Calculated properties

formula	symmetry	case	method	remark	substitution energy [eV]
ScBS3	I-4m2	Be substituting for B, 1 in 5	LDA	doubtful: it includes the strain energy of another functional's geometry	-1.23
lanthanum hexaboride	Pm-3m, no. 221	Hf_La defect, substitution level 1/4	PBEsol	-	4.10
HfTi4Se10	P-3m1	Ta substituting for Ti (site 2 of 2), 1 in 12	PBE+D3(BJ)	-	0.93
Mg2SnSiN4	I-4	Ge substituting for Si, 1 in 4	LDA	-	2.42
AsIn6P5	C222, no. 21	Zn_In defect (next to 1 As and 3 P), substitution level 1/12	LDA	doubtful: it includes the strain energy of another functional's geometry	0.58
IGZO	R3m, no. 160	Mg_Zn defect, substitution level 1/7	LDA	doubtful: it includes the strain energy of another functional's geometry	-2.40
As3Ga2In	P3m1, no. 156	Sn_As defect (site 5 of 6), substitution level 1/18	PBE	-	1.52
germanium monosulfide	R3m, no. 160	C_Ge defect, (0001)-oriented, in-plane biaxial strain of -3%, 1 of 16 sites doped	PBEsol	doubtful: it relaxed to a cell whose proportions differ from the given one's by over 8%	3.79
C3GeSi4	Amm2, no. 38	P_Ge defect, substitution level 1/4	r²SCAN	-	-1.70
ilmenite FeO3Ti	-	Co_Fe defect, substitution level 1/8	PBEsol	-	0.49
AlMg4Sb	R-3m, no. 166	Ag_Mg defect (10-fold site), substitution level 1/16	PBE	doubtful: it includes the strain energy of another functional's geometry	-0.02
NaMo3Se3	P63/m	Li substituting for Na, 1 in 4	r²SCAN	-	0.37
CoO4Pt2Zn	P2/m, no. 10	N_O defect (next to 1 Co, 1 Pt and 2 Zn), substitution level 1/16	r²SCAN	doubtful: it includes the strain energy of another functional's geometry	3.04
PtTe	R-3m, no. 166	Br_Te defect, (0001)-oriented, in-plane biaxial strain of +1%, 1 of 14 sites doped	PW91	doubtful: it includes the strain energy of another functional's geometry	-0.05
calcium zirconium sulfide	Pnma, no. 62	Se_S defect (next to 2 Zr), substitution level 1/24	MACE-MPA-0 (machine-learned potential)	-	0.32
Hf3S5Te	-	Bi_Te defect in a sheet, substitution level 1/4	PBE	-	2.23